Compound	Case	Functional	Remark	Result
the gas-phase dissociative electron attachment e⁻ + AsH2(OtBu) → AsH(OtBu)⁻ + H	-	PBE0-D3(BJ)//ωB97X-D3(BJ)	not checked against measurements	thermochemical threshold at 0 K 1.84 eV
α-cristobalite SiO2(101) with 4.9 single silanols per nm²	etch step (*O)3SiH + HF(g) → (*O)3SiF + H2(g) (HF replacing H), 1.63 nm² cell	r²SCAN+rVV10	charges from the smooth valence density	net atomic charge of the reacting Si in the TS from Bader analysis 3.20 e; net atomic charge of the reacting F in the TS from Bader analysis -0.78 e